Computed values

* YCu₃Ga₂ (101̄0) [P6₃/mmc], 10.6 Å thick film: DFT (r2SCAN) specific surface energy 1.65 J m⁻²
* InCrS3 [Cmc21], sheet, 1 layer: hybrid DFT (HSE06) (remark: doubtful: it includes the strain energy of another functional's geometry) heat of formation -0.80 eV atom⁻¹
* Ca₅Au₄Ge (110) [P4/mmm], 5.0 Å thick film: r²SCAN+SOC (remark: doubtful) N(E) within ~0.2 eV of EF 0.517 states/eV per atom
* TaPt₂Se₃Te₃ (010) [Cm], 7.7 Å thick film: DFT (r2SCAN) calculated minimum vertical band gap 0.232 eV